Simulation summary

V_Si near the interface of Al₂O₃ on the 4H polytype of SiC, (0001) face (4.0 Å into the 4H-SiC from interface 2, the C face, (000-1), of 4H-SiC against Al2O3, at a site bonded to 4 C) was studied in HSE06 hybrid DFT (remark: one site in one model; the defect moves or rebonds away from this site; involves a charge that breaks a bond of the interface's own), where its total spin magnetic moment (q = -2) equals 0.00 μ_B and its shortest C···C separation across the vacancy, charge state -2 equals 1.49 Å.
An In atom (bonded to 6 O; 2.63 Å from the defect) at interstitial H (charge +1; as a hydroxyl; nearest metals In at 2.5 Å, In at 2.6 Å, In at 2.7 Å, In at 2.8 Å and In at 3.2 Å) in amorphous In-Zn-O with In:Zn = 5:1 was studied in HSE06 on r²SCAN geometries (remark: such values missed their lab check, which had only other elements; a learned potential made the glass; the sign means little, as η is near 1), where its ¹¹⁵In nuclear quadrupole coupling constant (C_Q) equals -175 MHz.
Within DD-PBE0 on HSE06 geometries, the Y–F complex (YHf–FO) in zircon-type hafnium(IV) silicate (charge +1, spin 1/2, about Cs symmetry, nucleus: Hf with 8 O at 2.04 to 2.27 Å, 2.27 Å from the atom with the most spin) (remark: the isotropic part lacks core polarization) is found to have an isotropic component of the ¹⁷⁷Hf hyperfine tensor of -10.3 MHz and a ¹⁷⁷Hf dipolar HFC A_dip (A∥ = A_iso + 2A_dip) of -0.57 MHz.
Within r2SCAN meta-GGA, TiO2 (I41/amd) (anatase structure, in tension along [100], other stresses relaxed) (remark: past the first instability in r2SCAN) is found to have a lowest phonon frequency at 5% tensile strain (small-supercell wavevectors, translational modes excluded, negative if imaginary) of -3.16 THz, a lowest phonon frequency at 10% tensile strain (small-supercell wavevectors, translational modes excluded, negative if imaginary) of -7.64 THz and a lowest phonon frequency at 17.5% tensile strain (small-supercell wavevectors, translational modes excluded, negative if imaginary) of -10.50 THz.
Within rev-vdW-DF2//r²SCAN+rVV10, EtOH adsorbed on bare diamond(100), with symmetric dimers (2×1) (coverage 0.99 per nm², reacted: split into C2H5O (on C) and H (on C), 1 O-H bond opened) (remark: the same calculation in r2SCAN+rVV10 missed its lab check; other products may be lower) is found to have an energy change on reactive adsorption of the gas-phase molecule (negative if exothermic) of -3.35 eV.
Within r²SCAN-D4/SMD//B3LYP-D4, hydrolysis of the Si–N bond in the silicon nitride cluster model Si(NH₂)₂(OH)-NHSiH₃ by water in aqueous solution (4 further explicit waters, in pure water, associative path) (remark: this method missed its lab check) is found to have a ΔG of the reactant complex vs. separated reactants (25 °C) of 5.6 kJ mol⁻¹, an activation free energy from the separated reactants to the first transition state (Si–O bond formation) at 25 °C of 46.7 kJ mol⁻¹, a ΔG(INT1, adduct) at 25 °C relative to separated reactants of 41.6 kJ mol⁻¹, a Gibbs free energy change from the isolated reactants to the second transition state (involving 2 H transfers) at 25 °C of 36.5 kJ mol⁻¹, a Gibbs free energy of the second intermediate (adduct) relative to the separated reactants at 25 °C of -13.5 kJ mol⁻¹ and a Gibbs free energy of TS3 (H transfer) relative to the separated reactants at 25 °C of 16.8 kJ mol⁻¹.
Within r²SCAN with semicore states, a Zn atom (bonded to 5 O at 1.90 to 2.45 Å) in amorphous Ga-Zn-O with Ga:Zn = 1:2 (defect-free, quenched sample 4) (remark: such values missed their lab check; a learned potential made the glass) is found to have a ⁶⁷Zn quadrupolar coupling constant C_Q of 36.3 MHz.
Within rev-vdW-DF2, a bilayer of WSiGeN4 (N-Ge-N-W-N-Si-N from the bottom) on MoSi2N4 in AbBcBbA BcCaCcB stacking (sites lettered from the bottom, anions in capitals, strained to a common lattice) (remark: not checked against measurements) is found to have an interlayer gap Δz between the interfacial atomic planes of 2.925 Å, an electrostatic potential jump from the vacuum below to the vacuum above of 679.6 mV, a rigid-layer shear mode frequency of 16.8 1/cm and an interlayer breathing mode of rigid layers of 28.9 1/cm.
the reaction Ti(N(CH3)2)2Cl2* → Ti(CH3NCH2)(N(CH3)2)Cl2* + H* on Si-terminated C49-TiSi2(021) (axes a < c < b) was studied in harmonic transition-state theory on rev-vdW-DF2 (remark: this method missed its lab check on barriers; the barrier may be too low, as DFT didn't follow the whole path), where its 200 °C forward rate constant, log10(k/s⁻¹) equals 5.9, its 300 °C forward rate constant, log10(k/s⁻¹) equals 7.1, its 400 °C forward rate constant, log10(k/s⁻¹) equals 7.9, its log10 kb (s⁻¹ per site, unit coverages) at 300 °C equals 4.2 and its log10 of the reactive sticking probability at 300 °C equals -0.2.
Within r²SCAN+rVV10, the band of the bend of OH bonded to two Ga (mixed with the Ga-O stretch of OH bonded to Ga; the 6th highest in wavenumber of 6 such; 2 modes per cell) on hydroxylated β-Ga₂O₃(010) slab carrying 5.8 bridging and 5.8 terminal OH groups per square nanometer (1.4 nm² cell) (remark: such values missed their lab check in r2SCAN+rVV10; noisy force constants) is found to have an intensity-weighted centroid of the harmonic frequencies of 635 1/cm.
Within ωB97M-V/SMD//B3LYP-D4 with no outer waters, the aqueous conversion of [Cd(C3H2O4)2(H2O)3]²⁻ (octahedral, singlet, ligand bound by 3 carboxyl O) to [Cd(C3H2O4)2(H2O)2]²⁻ (trigonal bipyramidal, singlet, ligand bound by 3 carboxyl O) (balanced by liquid water; ligand, in any protonation state: malonate) (remark: not checked against measurements) is found to have a change in standard Gibbs free energy at 25 °C of 3.2 kJ mol⁻¹.
Within HSE06 hybrid DFT, N on O's site with added H near the interface of amorphous SiO₂ on amorphous InGaZnO₄ (model 2) (6.4 Å into the amorphous InGaZnO4 from interface 1) (remark: one site in one model; includes a wider rearrangement of the stack; an unsure charge correction; its depth differs with its charge; not checked against measurements) is found to have a ΔE_pass relative to H₂ molecules, EF at mid-gap of a-InGaZnO₄ (negative = exothermic) of -1.70 eV.